Computed values

reaction cyclo[C(CH3)(NCH3)N(CH3)Si]* → SiN(C(CH3)(NCH3))(CH3)* on Ru(10-11) / harmonic transition-state theory on rev-vdW-DF2 (remark: this method missed its lab check on barriers; a pose with a barely broken bond is lower; DFT didn't follow the whole path) / log10(k_f/s⁻¹) at 200 °C 6.7 / log10(k_f/s⁻¹) at 300 °C 7.7 / log10(k_f/s⁻¹) at 400 °C 8.4
reaction cyclo[C(CCH)CHCHCHCHCH]* → cyclo[C(CCH)CCHCHCHCH]* + H* on Mo(110) precovered with 10.7 O per nm², surface cell area 1.12 nm² / harmonic transition-state theory on optB88-vdW//rev-vdW-DF2 (remark: the same calculation in rev-vdW-DF2 missed its lab check on clean surfaces' barriers; the layer rearranges into a higher form than its reference, and a lower one may exist; the layer has a lower arrangement that the search missed) / log10(k_f/s⁻¹) at 200 °C -1.3 / log10(k_f/s⁻¹) at 300 °C 1.2 / log10(k_f/s⁻¹) at 400 °C 3.0